DFT results

compound & case & theory & remark & result \\
\hline
CH4 adsorbed on amorphous Si3N4 with 4.3 F and 4.3 NH per nm² & coverage 0.86 per nm², intact & r2SCAN+rVV10 & one small patch, and a learned potential made the glass; the surface is metastable, as it has a lower form & closest nonbonded contact between adsorbate C and surface H 2.62 angstrom; largest change in C–H bond distance upon adsorption 0.002 angstrom \\
CO adsorption on GaN(10-10) bearing Ga–NH2 and N–H terminations, one per top atom & adsorbed without dissociation, 1.01/nm² & r2SCAN+rVV10 & at best metastable, as a reacted form is lower in r2SCAN+rVV10 & closest nonbonded contact between adsorbate C and surface H 2.61 angstrom; largest change in C–O bond distance upon adsorption 0.002 angstrom \\